rhombohedral SnSi$_8$C (R3m, no. 160)
functional: hybrid DFT (HSE06)
D(E) averaged from about 0.2 eV below to about 0.2 eV above E$_F$: 0.089 states/eV per atom

monoclinic ScCrW$_4$ (Cm, no. 8), under 6 GPa
functional: DFT (LDA)
D(E) averaged from about 0.2 eV below to about 0.2 eV above E$_F$: 0.705 states/eV per atom

SrAg4Zn (P-6m2), +3% biaxial strain in the (0001) plane
functional: WC
D(E) averaged from about 0.2 eV below to about 0.2 eV above E$_F$: 0.421 states/eV per atom

orthorhombic ZrNbCN (Pmma, no. 51)
functional: LAK
D(E) averaged from about 0.2 eV below to about 0.2 eV above E$_F$: 0.220 states/eV per atom

YPd5Se (P4/mmm), +3% uniaxial strain along [001]
functional: v2-sregTM
remark: doubtful: the k-mesh, or the interpolation on it, may be too coarse
D(E) averaged from about 0.2 eV below to about 0.2 eV above E$_F$: 0.485 states/eV per atom

HfNbCoSi2 (C2/m)
functional: DFT (PBEsol)
D(E) averaged from about 0.2 eV below to about 0.2 eV above E$_F$: 0.588 states/eV per atom

tetragonal RuTi$_4$Al$_5$ (P4/mmm, no. 123)
functional: hybrid DFT (HSE06)
D(E) averaged from about 0.2 eV below to about 0.2 eV above E$_F$: 0.527 states/eV per atom
Hill shear modulus: 80.29 GPa
modulus of elasticity (Hill average): 199.8 GPa
C$_{11}$: 238.1 GPa
C$_{12}$: 71.89 GPa
C$_{13}$: 100.8 GPa

hexagonal SrP (P6$_3$/mmc, no. 194), starting from the wurtzite structure
functional: DFT (r2SCAN)
D(E) averaged from about 0.2 eV below to about 0.2 eV above E$_F$: 1.657 states/eV per atom
Fermi-surface average of v$_F$: 1.848 10⁵ m/s
E − E(C2/m): 446.8 meV atom⁻¹

rhombohedral WC$_2$ (R-3m, no. 166)
functional: r2SCAN+SOC
D(E) averaged from about 0.2 eV below to about 0.2 eV above E$_F$: 0.275 states/eV per atom
Fermi-surface average of v$_F$: 8.861 10⁵ m/s

tetragonal Ni$_2$NbGe$_2$ (I4/mmm, no. 139)
functional: vdW-DF2
D(E) averaged from about 0.2 eV below to about 0.2 eV above E$_F$: 0.690 states/eV per atom

trigonal MoPb$_2$S$_4$Se$_2$ (P-3m1, no. 164)
functional: MS1
remark: doubtful
D(E) averaged from about 0.2 eV below to about 0.2 eV above E$_F$: 0.487 states/eV per atom

trigonal HfV$_3$Mg$_2$C$_2$ (P3m1, no. 156), lattice fixed to that of HfV$_3$Pb$_2$C$_2$
functional: DFT (LDA)
D(E) averaged from about 0.2 eV below to about 0.2 eV above E$_F$: 0.738 states/eV per atom

tetragonal CaNi$_2$AlAs (I-4m2, no. 119)
functional: hybrid DFT (HSE06)
D(E) averaged from about 0.2 eV below to about 0.2 eV above E$_F$: 0.331 states/eV per atom

tetragonal Ti$_5$Se$_4$ (I4/m, no. 87)
functional: LDA+SOC
D(E) averaged from about 0.2 eV below to about 0.2 eV above E$_F$: 0.767 states/eV per atom

tetragonal TiV$_2$N (P4/nmm, no. 129)
functional: DFT (r2SCAN)
D(E) averaged from about 0.2 eV below to about 0.2 eV above E$_F$: 0.715 states/eV per atom
Hill shear modulus: 79.41 GPa
modulus of elasticity (Hill average): 213.3 GPa
C$_{11}$: 356.3 GPa
C$_{12}$: 174.4 GPa
C$_{13}$: 150.8 GPa

tetragonal KCu$_4$As$_3$ (P4/mmm, no. 123)
functional: DFT (PBEsol)
D(E) averaged from about 0.2 eV below to about 0.2 eV above E$_F$: 0.470 states/eV per atom